compound	space group	system	functional	result
Nb4InGaC2	P-6m2	-	PET-MAD-S 1.6 (machine-learned potential)	lowest ω_opt(Γ) (< 0 if imaginary) 62.04 cm^-1
Cd3HgSSe3	Pm	-	Stillinger-Weber (force field)	lowest ω_opt(Γ) (< 0 if imaginary) 61.74 cm^-1
Yb4P2O	I4/mmm, no. 139	-	PBEsol	lowest ω_opt(Γ) (< 0 if imaginary) 53.85 cm^-1; photon energy at which the absorption coefficient reaches 10 μm⁻¹ 1.995 eV; optical reflectance for 589 nm light 32.62 %; refractive index at a wavelength of 589 nm 3.552; extinction coefficient k at 589 nm 0.605; refractive index at a wavelength of 193 nm 1.565
LiCu2SbS4	I-42m, no. 121	-	PET-MAD-S 1.6 (machine-learned potential)	lowest ω_opt(Γ) (< 0 if imaginary) 76.54 cm^-1
In6PAs5	C222, no. 21	-	PET-MAD-S 1.6 (machine-learned potential)	lowest ω_opt(Γ) (< 0 if imaginary) 51.77 cm^-1
FrCrS2	R-3m, no. 166	-	PBEsol	lowest ω_opt(Γ) (< 0 if imaginary) 64.19 cm^-1
BaPbCl4	P4/mmm, no. 123	-	PET-MAD-S 1.6 (machine-learned potential)	lowest ω_opt(Γ) (< 0 if imaginary) 28.67 cm^-1
C6H5N3OS	P21, no. 4	-	r2SCAN+D3(BJ)	lowest ω_opt(Γ) (< 0 if imaginary) 39.63 cm^-1
Al2In4SbPAs4	Cm	-	PBEsol	lowest ω_opt(Γ) (< 0 if imaginary) 45.05 cm^-1
Ag2MgGeS4	I-42m, no. 121	-	PBEsol	lowest ω_opt(Γ) (< 0 if imaginary) -57.52 cm^-1
ScAgZnAl	F-43m, no. 216	-	MACE-MPA-0 (machine-learned potential)	lowest ω_opt(Γ) (< 0 if imaginary) 114.1 cm^-1
Pd2NiSn	P4/nmm, no. 129	-	r2SCAN	lowest ω_opt(Γ) (< 0 if imaginary) 83.65 cm^-1
C2H9N4O4Sb	Cc, no. 9	-	SevenNet-0+D3(BJ) (machine-learned potential)	lowest ω_opt(Γ) (< 0 if imaginary) 29.56 cm^-1
ZrHf2Al4	I4/mmm, no. 139	-	SevenNet-0 (machine-learned potential)	lowest ω_opt(Γ) (< 0 if imaginary) 31.97 cm^-1
Ag2SiSe3	P21/c, no. 14	-	MACE-MPA-0 (machine-learned potential)	lowest ω_opt(Γ) (< 0 if imaginary) 20.88 cm^-1
Ta3W13	Amm2, no. 38	-	EAM (force field)	lowest ω_opt(Γ) (< 0 if imaginary) 104.1 cm^-1
CaPb3	Pm-3m	-	PBEsol	lowest ω_opt(Γ) (< 0 if imaginary) 42.40 cm^-1
InAlAs2	P3m1	-2% biaxial strain in the (11-20) plane	PBEsol	lowest ω_opt(Γ) (< 0 if imaginary) 45.69 cm^-1
Cd4MnSe4Te	I-4, no. 82	-	PET-OMat-S (machine-learned potential)	lowest ω_opt(Γ) (< 0 if imaginary) 41.54 cm^-1
Mg2BeS2Te	Cmc21, no. 36	-	PET-OMat-S (machine-learned potential)	lowest ω_opt(Γ) (< 0 if imaginary) 74.01 cm^-1
MgZrCoIn	F-43m, no. 216	-	PBEsol	lowest ω_opt(Γ) (< 0 if imaginary) 151.2 cm^-1
NiAu5	P2/m	-	MACE-MPA-0 (machine-learned potential)	lowest ω_opt(Γ) (< 0 if imaginary) 63.34 cm^-1
BeAu2GeO4	I-4, no. 82	-	PBEsol	lowest ω_opt(Γ) (< 0 if imaginary) -90.19 cm^-1
CSe2	P42/mnm, no. 136	pressure: 3 GPa	optB88-vdW	lowest ω_opt(Γ) (< 0 if imaginary) 52.69 cm^-1
Ba2AgCuTe2F2	P-4m2	-	SevenNet-l3i5 (machine-learned potential)	lowest ω_opt(Γ) (< 0 if imaginary) -44.50 cm^-1
Al2Si2O7	Fd-3m, no. 227	at the lattice parameters of Sc2Si2O7	PET-OMat-S (machine-learned potential)	lowest ω_opt(Γ) (< 0 if imaginary) -234.0 cm^-1
IrCoNi2Al4	I4mm	-	PBEsol	lowest ω_opt(Γ) (< 0 if imaginary) 137.5 cm^-1
V2CrMn3	R-3m, no. 166	-	PET-OMat-S (machine-learned potential)	lowest ω_opt(Γ) (< 0 if imaginary) 166.1 cm^-1
CuBGe4N4	P-43m	-	PET-MAD-S 1.6+D3(BJ) (machine-learned potential)	lowest ω_opt(Γ) (< 0 if imaginary) -77.40 cm^-1
Pb7S3SeTe3	R3m, no. 160	-	SevenNet-0 (machine-learned potential)	lowest ω_opt(Γ) (< 0 if imaginary) 11.43 cm^-1
TiIn7	Fm-3m, no. 225	-	HSEsol	lowest ω_opt(Γ) (< 0 if imaginary) 35.10 cm^-1
MgYCu2	Fm-3m	-	PET-OMat-S (machine-learned potential)	lowest ω_opt(Γ) (< 0 if imaginary) 77.01 cm^-1